Simulation summary

We ran DFT-r2SCAN on an O atom (of a hydroxyl; neighbours Ga at 1.88 Å (which has 4 O), Zn at 2.09 Å (4 O), Zn at 2.39 Å (4 O); H at 0.974 Å; 0.97 Å from the defect) at interstitial H (charge +1; as a hydroxyl; nearest metals Zn at 2.6 Å, Ga at 2.6 Å, Zn at 2.7 Å, In at 2.8 Å and In at 3.2 Å) in a-InGaZnO4 cooled at a rate of 3 × 10¹² K/s (remark: not checked against measurements; a learned potential made the glass; includes a lasting rearrangement of the glass; without the cell's charged background, about 0.2 eV higher per unit of positive charge; with the core hole its sign may differ) and found that its initial-state ΔBE(O 1s) vs. the O mean in the defect-free film is 0.93 eV and its O 1s BE shift (initial state only, same atom, defective minus pristine) is 1.41 eV. We ran r²SCAN ΔSCF on r²SCAN+rVV10 geometries on an N atom (in C7H12HfNS; bonded to 2 C and Hf) of the adsorbed product of the step O-Hf(C5H5)(NMe2)2* + H2S → O-Hf(C5H5)(NMe2)(SH)* + HNMe2 (earlier: HfCp(NMe2)3 binds at O-H and loses NMe2 as HNMe2) on α-cristobalite SiO2(101) with 4.9 single silanols per nm² (coverage 0.61 per nm²) (remark: its lab check passed, but had no case like this; the product may have lower forms) and found that its N 1s BE (vs. E_vac of the adsorbate-free surface, one-point calibration to experiment) is 403.42 eV.